Calculated properties

We ran r2SCAN+rVV10 on Eu2OI2 (Ibam) and found that its magnetization is 1.10 T and its spin polarization at the Fermi level is 100 %. We ran r2SCAN on LuRhF7 (P21) and found that its magnetization is 0.095 T. We ran r2SCAN on V2RuPd6 (C2/m) and found that its magnetization is 0.17 T and its spin polarization at the Fermi level is 45 %. We ran r2SCAN+rVV10 on antifluorite potassium hexabromoiridate and found that its magnetization is 0.044 T and its spin polarization at the Fermi level is -99 %.